DFT results

A neutral Tl self-interstitial (Tl_i) in TlGe3SbTe5 in Cm (supercell size: 30 atoms, reference: pure elements) was studied in DFT (r2SCAN), where its formation energy equals 1.08 eV.

Within DFT (r2SCAN), a neutral Cu vacancy defect (VCu) in CuNi3Ti2 in P-3m1 (simulation box of 36 atoms) is found to have a density of states within about 0.4 eV of the Fermi level of 0.835 states/eV per atom.

Within DFT (r2SCAN), a neutral Y-on-La antisite (YLa) in YLa6Se8 in I4/mmm (simulation box of 30 atoms) is found to have a mean outward shift of the defect site's first shell of neighbours of -0.081 Å and a largest shift of a host atom of 0.087 Å.

Ta6Hf2Si3Ge in C2 was studied in r2SCAN-L, where its density of states within about 0.4 eV of the Fermi level equals 0.551 states/eV per atom.

A two-dimensional crystal of VWS4 in Cm (2 layers thick) was studied in r2SCAN+D3(BJ), where its work function equals 6.01 eV.

Within DFT (r2SCAN), Ga incorporated on the Mg sublattice (GaMg) in InAgMg2S4 in I-42m (substitution level 1/10) (remark: doubtful: the moment doesn't fit the electron count, so bands are partly filled on this k-mesh) is found to have a net spin moment of the cell of 0.750 μB and a largest spin moment on one atom of 0.170 μB.

Within AM05, a neutral Mo vacancy defect (VMo) (next to 1 Al, 10 Mo and 3 Ti) in AlMo6Ti in C2/m (simulation box of 24 atoms) is found to have a density of states within about 0.4 eV of the Fermi level of 0.861 states/eV per atom.

Hf2PSe2 in R-3m was studied in HSE06+D3(BJ), where its density of states within about 0.2 eV of the Fermi level equals 0.234 states/eV per atom.

Within r2SCAN+SOC, a (100)-oriented SnPb4SSe4 surface in C2/m (12.3-Å-thick slab) (remark: doubtful: it includes the strain energy of another functional's geometry) is found to have a surface energy of 0.30 J/m².

MgScCo4B4 in P4/mmm was studied in TM, where its density of states within about 0.4 eV of the Fermi level equals 0.414 states/eV per atom.

Within SCAN+rVV10, a two-dimensional crystal of Ti2ZrTe6 in P-31m (1-layer) is found to have a calculated band gap of 0.00 eV.

GaAlBi2 in I-42d was studied in PET-OMat-S (machine-learned potential), where its shear modulus (Hill average) equals 20.86 GPa, its Young's modulus (Hill average) equals 52.28 GPa, its elastic constant C11 equals 54.21 GPa, its elastic constant C12 equals 25.84 GPa, its elastic constant C13 equals 25.85 GPa and its elastic constant C33 equals 54.44 GPa.

Zn2AuMn in I-4m2 was studied in PET-OMat-S (machine-learned potential) (remark: without LO-TO splitting), where its highest zone-center phonon frequency equals 197 cm⁻¹.

Within DFT (PBEsol), a (100)-oriented Rh2MgCa2 surface in P4/mbm (6.9-Å-thick slab) is found to have a density of states within about 0.2 eV of the Fermi level of 0.534 states/eV per atom.

Within DFT (PBEsol), a (110)-oriented Ag2Y3La surface in P4/mmm (5.1-Å-thick slab) is found to have a surface energy of 0.98 J/m².

Within DFT (PBEsol), FeSi2 in P4/mmm is found to have a density of states within about 0.2 eV of the Fermi level of 0.393 states/eV per atom and a mean Fermi velocity of 2.381 10⁵ m/s.